First-principles data

- α-cristobalite SiO₂(101) surface with a single-silanol density of 4.9 nm⁻², reaction O-Zr(NMe2)3* + H → O-Zr(NMe2)2(NMeCH2)* + H2 (hydrogen abstraction by a radical; following O-H* + Zr(NMe2)4 → O-Zr(NMe2)3* + HNMe2; the grafted Zr is bonded to one O and one OH of the surface), slab model with a 1.63 nm² lateral cell: ωB97M-V//r2SCAN+rVV10 (remark: not checked against measurements) adsorption energy before reaction (negative if bound) 0.19 eV, reaction energy (from the separated reactants to the separated products) -0.58 eV, reaction energy (from the separated reactants to the adsorbed products, before desorption) -0.69 eV, desorption energy of the gaseous product 0.11 eV
- scission of surface-bound CH₃OH into surface-bound CH₃ and OH on Co(0001): harmonic transition-state theory on r2SCAN+rVV10//rev-vdW-DF2 (remark: the same calculation in rev-vdW-DF2 missed its lab check on barriers; the path may rise further; a lower path, on which other bonds change too, may exist; only an estimate, as no saddle converged) log10 of the forward rate constant in s⁻¹ (200 °C) 3.7, log10 of the forward rate constant in s⁻¹ (300 °C) 5.0, log10 of the forward rate constant in s⁻¹ (400 °C) 6.0, log10 of the backward rate constant in s⁻¹ (300 °C, per site at unit coverages) -6.4, log10 of the reaction probability per collision from the gas (300 °C) -5.1
- bare (111) face of copper, tricarbonyl(trimethylenemethane)ruthenium adsorbed on a full inhibitor layer of pyridine (bound by pyridine → C5H4N* + ½ H2; 4.7 per nm²), less one molecule per cell,, 1.48 nm² of surface per supercell: transition-state theory on optB88-vdW//r2SCAN+rVV10 (remark: not checked against measurements; with estimated vibrations) Arrhenius activation energy of molecular desorption (250 °C) 0.64 eV, log10 of the rate constant of molecular desorption in s⁻¹ (150 °C) 10.0, log10 of the rate constant of molecular desorption in s⁻¹ (250 °C) 11.4, log10 of the rate constant of molecular desorption in s⁻¹ (350 °C) 12.4
- α-Si3N4 (P31c), Au on Si's site, on the 6c site with 4 N neighbours at a mean 1.74 Å, with the pure elements as reservoirs: HSE (remark: not checked against measurements) formation energy with Fermi level in mid gap 8.92 eV, most stable charge with Fermi level in mid gap -2 e, formation energy with Fermi level at valence band top (charge +3) 9.30 eV, formation energy with Fermi level at valence band top (charge +1) 10.01 eV, formation energy with Fermi level at valence band top (charge 0) 10.59 eV, formation energy with Fermi level at valence band top (charge -1) 12.31 eV
- ZnInGaO₄ (zinc indium gallium oxide) (#160), substitutional B on the Zn site, orientationally averaged, ordered configuration, 1×10²⁰ cm⁻³ defects in the +1 charge state, without scattering by free carriers: r2SCAN + T-matrix and Boltzmann transport (remark: this method missed its lab check on dopants that give free carriers; the real, disordered material conducts heat much less well) lattice thermal conductivity at 300 K (with only the defect's mass change) 23.2 W/(m K)
- fluorinated α-Al2O3(1-102), with 8.2 terminal F and 8.2 bridging F per nm², surface O atom (bonded to 4 Al; 3.5 Å below the surface's top heavy atom; one of 10 alike): HSE06 ΔSCF on r2SCAN+rVV10 geometries (remark: its lab check passed, but had no case like this; the surface is metastable, as it has a lower form) core-level O 1s binding energy (from the vacuum level, calibrated to one measured line) 541.07 eV, core-level O 1s binding-energy shift (relative to the substrate's own line) -0.14 eV
- Gd substituting for Hf at the 180° domain wall on (100) in ferroelectric orthorhombic (Pca2_1) HfO₂, tetragonal mode preserved across the wall, polar layers in registry, charge state -1, defect at (0, 0, 0) in the nonpolar parent cell, one defect per 51 Å² of wall, wall motion with O remaining inside its cation tetrahedron: r2SCAN on r2SCAN+rVV10 geometries (remark: not checked against measurements; depends on the cell's width) barrier for the same area of wall without the defect 0.321 eV
- wurtzite ZnO (#186), substitutional Cu on the Zn site neighboring a H interstitial, charge +1, spin 1/2, about Cs symmetry, nucleus: Cu with 3 O at 1.84 to 1.90 Å and 1 H at 1.99 Å, part of the defect and with the most spin: PBEsol on HSE06 geometries (remark: transition-metal guests' couplings missed their lab check; the orbital term is left out, and may be large) axial ⁶³Cu hyperfine coupling b (A∥ = a + 2b) -180 MHz
- a free-standing (111) film of 2 cation layers cut from polar orthorhombic (Pca21) HfO2, polar axis c, with 4 H2O taken up on each face per 45 Å² cell: PBEsol on r2SCAN+rVV10 geometries (remark: not checked against measurements; some molecules are loosely bound and turn easily; sensitive to the arrangement of H) vacuum level at the polarization's positive face minus that at its negative face -0.30 eV
- zircon-type HfSiO₄, substitutional Mg on the Hf site: r²SCAN (remark: this charge state isn't settled) Bader charge of the Mg atom (defect charge +1) 1.78 e
- gaseous TiCl(OMe), name: chloro(methoxo)titanium: binary-encounter-Bethe (BEB) theory on Hartree-Fock orbitals with an ωB97M-V threshold (remark: not checked against measurements; Hartree-Fock's electronic state may differ from DFT's) electron-impact ionization rate coefficient (Maxwellian electrons, kT = 2 eV) 3.8e-16 m³/s, electron-impact ionization rate coefficient (Maxwellian electrons, kT = 3 eV) 2.6e-15 m³/s, electron-impact ionization rate coefficient (Maxwellian electrons, kT = 5 eV) 1.6e-14 m³/s, electron-impact ionization rate coefficient (Maxwellian electrons, kT = 10 eV) 7.8e-14 m³/s
- anatase TiO₂ (#141), substitutional Zn on the Ti site, charge state -2: r²SCAN (remark: such values missed their lab check, which had only other elements) initial-state Ti 2p binding-energy shift from the perfect crystal (mean over 4 atoms 3.0 Å from the defect's centre) -0.36 eV, initial-state Ti 2p binding-energy shift from the perfect crystal (mean over 4 atoms 3.7 Å from the defect's centre) -0.34 eV
- amorphous 2:1:3 indium-gallium-zinc oxide, O atom (neighbours Zn at 2.02 Å (which has 4 O), In at 2.11 Å (4 O), In at 2.24 Å (6 O), In at 2.30 Å (6 O); 5.44 Å from the defect) at an O vacancy (charge +1; the missing O was bonded to 2 In, 1 Ga and 1 Zn; nearest metals In at 2.4 Å, In at 2.4 Å, Zn at 2.5 Å, Ga at 2.7 Å and Ga at 3.2 Å): HSE06 on r2SCAN geometries (remark: a learned potential made the glass; it may ionize in a larger cell; this form is never the stable one in HSE06) net s spin on the atom (in its PAW sphere) 0.008 electrons, net p spin on the atom (in its PAW sphere) 0.064 electrons
- gas-phase dissociation InMe(NMe2) → InMe + NMe2: r2SCAN-D4//ωB97X-D3(BJ) (remark: not checked against measurements) bond dissociation energy at 0 K 1.06 eV
- formation of the [NbOF₂(OH)₂(H₂O)]⁻ anion by H⁺ release from aqueous [NbOF₂(OH)(H₂O)₂]: ωB97M-V/SMD//B3LYP-D4 with 12 explicit outer waters plus a DLPNO-CCSD(T) correction found without them (remark: the same calculation in ωB97M-V/SMD missed its lab check; the method's mean absolute error on like measurements is 1.9 log units) pKa at 25 °C 5.3
- Al(C₂H₅)(ads) → Al(ads) + C₂H₅(ads) on Al₃Sc(111) with mixed Al/Sc termination: harmonic transition-state theory on optB88-vdW//rev-vdW-DF2 (remark: the same calculation in rev-vdW-DF2 missed its lab check on barriers) log10 of the forward rate constant in s⁻¹ (200 °C) 1.5, log10 of the forward rate constant in s⁻¹ (300 °C) 3.5, log10 of the forward rate constant in s⁻¹ (400 °C) 4.9, log10 of the backward rate constant in s⁻¹ (300 °C, per site at unit coverages) 6.5
- scission of surface-bound CCH₂CH₂CCCH₂CHC into surface-bound CH₂CCCH₂CHC and CH₂C on Ir(211): RPBE//rev-vdW-DF2 activation barrier from the adsorbed reactant 1.77 eV
- polar o-ZrO₂ with 9.38% of the cations replaced by Sr and 4.69% of the O sites left vacant as compensation, fully relaxed, single Zr₂₉Sr₃O₆₁ SQS: r2SCAN+rVV10 (remark: not checked against measurements) lattice constant a 5.285 Å, lattice constant b 5.111 Å, lattice constant c 5.168 Å
- 180° ferroelectric domain wall lying in the (213̄0) plane of wurtzite Al₀.₆₆₇Sc₀.₃₃₃N, kinked IDB*, kink spacing 2½ cells, migrating by kink motion, single random configuration of 216 sites: r2SCAN on r2SCAN+rVV10 geometries (remark: not checked against measurements) wall energy 207 mJ/m²
- single Ir adatom on freestanding graphene with a four-atom hole (one C and its three neighbours) passivated by one H per rim atom (6 rim atoms): rev-vdW-DF2 on r2SCAN+rVV10 geometries (remark: not checked against measurements; a trap on the path costs more to leave; leaving the opening costs more) barrier to pass through the sheet from where it lands 1.27 eV
- non-crystalline In-Ga oxide of metal composition In:Ga = 1:1, O atom (neighbours Ga at 1.87 Å (which has 4 O), In at 2.12 Å (5 O), In at 2.13 Å (4 O); 2.33 Å from the defect) at an O vacancy (charge +1; the missing O was bonded to 2 In and 1 Ga; nearest metals Ga at 1.7 Å, In at 1.9 Å, In at 2.7 Å, Ga at 3.1 Å and Ga at 3.2 Å): LAK on r2SCAN geometries (remark: a learned potential made the glass; this form is never the stable one in HSE06) net s spin on the atom (in its PAW sphere) 0.005 electrons, net p spin on the atom (in its PAW sphere) 0.064 electrons
- zinc–tantalum neutral-atom pair in isolation, state: lowest found, energy reference: free atoms: scalar-relativistic ωB97M-V (remark: not checked against measurements; lacks spin-orbit coupling, which matters here) interaction energy (1 Å apart) 158.9 eV, interaction energy (1.1 Å apart) 100.0 eV, interaction energy (1.2 Å apart) 63.94 eV, interaction energy (1.3 Å apart) 41.63 eV, interaction energy (1.4 Å apart) 27.63 eV, interaction energy (1.5 Å apart) 18.66 eV
- OH/4H-SiC(0001) (one adsorbate on each top Si) after OH → F substitution at 1.0 nm⁻², removal of one surface atom as SiF(g), periodic surface cell, 0.98 nm² in area: HSE06//r2SCAN+rVV10 (remark: not checked against measurements; an upper bound; on the hexagonally stacked one of this polytype's two terraces; the starting surface has a lower form) removal energy (at the easiest site found, with any ligands taken from the surface) 9.56 eV
- one CO₂ molecule on freestanding O-doped porous monolayer h-BN (one N and the three adjacent atoms removed, O substituting for the 6 rim atoms), translocation transition state: r2SCAN+rVV10 (remark: within the noise) harmonic wavenumber of the guest with the sheet held still (7th highest mode, negative if imaginary) -8 cm-1, harmonic wavenumber of the guest with the sheet held still (8th highest mode, negative if imaginary) -44 cm-1, imaginary wavenumber along the path with the sheet held still 83 cm-1